Computed values

| crystal | case | theory | D(E) averaged from about 0.2 eV below to about 0.2 eV above E$_{F}$ [states/eV per atom] |
|---|---|---|---|
| L12 AgCu$_{3}$ | (111) facet, film 4.3 angstroms in thickness | r2SCAN+rVV10 | 0.281 |
| ScCoC$_{2}$ | (100) film, approximately 12 Å thick, with Ir on the outermost Co sites | rev-vdW-DF2 | 0.297 |